orthorhombic DyPoBr (space group Pmmn); r²SCAN+rVV10 shifted to the HSE06 gap; n(0) 2.55; high-frequency dielectric constant ε∞ 6.52; index of refraction at 589 nm 2.94; Δn(λ → ∞) 0.432; birefringence at a wavelength of 589 nm 0.780; optical absorption edge at 1 μm⁻¹ (direct transitions only) 2.41 eV
monoclinic TiMnS4 (space group P2/m); r²SCAN+rVV10 shifted to the HSE06 gap; n(0) 3.77; high-frequency dielectric constant ε∞ 14.2; index of refraction at 589 nm 3.45; Δn(λ → ∞) 1.258; birefringence at a wavelength of 589 nm 0.520; optical absorption edge at 1 μm⁻¹ (direct transitions only) 0.99 eV
orthorhombic WLiCs2F6 (space group Pmmn); r²SCAN+U shifted to the HSE06 gap; n(0) 1.60; high-frequency dielectric constant ε∞ 2.55; index of refraction at 589 nm 1.61; Δn(λ → ∞) 0.003; birefringence at a wavelength of 589 nm 0.003; Abbe number 63
orthorhombic C8H12B2N4O5 (space group P21212); r²SCAN+rVV10 shifted to the HSE06 gap; n(0) 1.70; high-frequency dielectric constant ε∞ 2.87; index of refraction at 589 nm 1.72; Δn(λ → ∞) 0.219; birefringence at a wavelength of 589 nm 0.235; Abbe number 35
trigonal U2LaCs3O9 (space group P-3m1); r²SCAN shifted to the HSE06 gap; n(0) 2.06; high-frequency dielectric constant ε∞ 4.23; index of refraction at 589 nm 2.12; Δn(λ → ∞) 0.004; birefringence at a wavelength of 589 nm 0.005; Abbe number 24
orthorhombic Ni2MgO3 (space group Immm); r²SCAN+U shifted to the HSE06 gap; n(0) 2.01; high-frequency dielectric constant ε∞ 4.03; index of refraction at 589 nm 2.05; Δn(λ → ∞) 0.041; birefringence at a wavelength of 589 nm 0.048; Abbe number 31
monoclinic C14H15NOS (space group Pc); r²SCAN+rVV10 shifted to the HSE06 gap; n(0) 1.79; high-frequency dielectric constant ε∞ 3.21; index of refraction at 589 nm 1.84; Δn(λ → ∞) 0.222; birefringence at a wavelength of 589 nm 0.254; Abbe number 22
triclinic SnPuCsF6 (space group P1); r²SCAN shifted to the HSE06 gap; n(0) 1.56; high-frequency dielectric constant ε∞ 2.43; index of refraction at 589 nm 1.57; Δn(λ → ∞) 0.030; birefringence at a wavelength of 589 nm 0.030; Abbe number 54
cubic NbMgLaBaO6 (space group F-43m); r²SCAN shifted to the HSE06 gap; n(0) 2.10; high-frequency dielectric constant ε∞ 4.42; index of refraction at 589 nm 2.15; Abbe number 31; optical absorption edge at 1 μm⁻¹ (direct transitions only) 4.99 eV; computed offset of the absorption onset above the band gap 0.22 eV
monoclinic Np2Na3KS6 (space group C2/m); r²SCAN shifted to the HSE06 gap; n(0) 2.22; high-frequency dielectric constant ε∞ 4.92; index of refraction at 589 nm 2.39; Δn(λ → ∞) 0.213; birefringence at a wavelength of 589 nm 0.307; optical absorption edge at 1 μm⁻¹ (direct transitions only) 2.33 eV
orthorhombic ZnDyCsTe3 (space group Cmcm); r²SCAN+rVV10 shifted to the HSE06 gap; n(0) 2.53; high-frequency dielectric constant ε∞ 6.42; index of refraction at 589 nm 2.82; Δn(λ → ∞) 0.170; birefringence at a wavelength of 589 nm 0.334; optical absorption edge at 1 μm⁻¹ (direct transitions only) 2.23 eV
orthorhombic Cs6Te2Se (space group Immm); r²SCAN+rVV10 shifted to the HSE06 gap; n(0) 1.90; high-frequency dielectric constant ε∞ 3.63; index of refraction at 589 nm 2.02; Δn(λ → ∞) 0.003; birefringence at a wavelength of 589 nm 0.003; optical absorption edge at 1 μm⁻¹ (direct transitions only) 3.13 eV
orthorhombic SnBi2Se4 (space group Cmcm); r²SCAN shifted to the HSE06 gap with spin–orbit coupling; n(0) 4.89; high-frequency dielectric constant ε∞ 23.9; index of refraction at 589 nm 4.56; Δn(λ → ∞) 1.073; birefringence at a wavelength of 589 nm 0.503; optical absorption edge at 1 μm⁻¹ (direct transitions only) 0.62 eV
orthorhombic PaAgKSe3 (space group Cmcm); r²SCAN+rVV10 shifted to the HSE06 gap; n(0) 2.33; high-frequency dielectric constant ε∞ 5.43; index of refraction at 589 nm 2.45; Δn(λ → ∞) 0.177; birefringence at a wavelength of 589 nm 0.227; optical absorption edge at 1 μm⁻¹ (direct transitions only) 2.54 eV
orthorhombic Y3BS6 (space group Cmc21); r²SCAN shifted to the HSE06 gap; n(0) 2.43; high-frequency dielectric constant ε∞ 5.90; index of refraction at 589 nm 2.56; Δn(λ → ∞) 0.056; birefringence at a wavelength of 589 nm 0.071; Abbe number 14
triclinic TiNa2CsCl6 (space group P1); r²SCAN+U+rVV10 shifted to the HSE06 gap; n(0) 1.70; high-frequency dielectric constant ε∞ 2.88; index of refraction at 589 nm 1.73; Δn(λ → ∞) 0.017; birefringence at a wavelength of 589 nm 0.021; Abbe number 29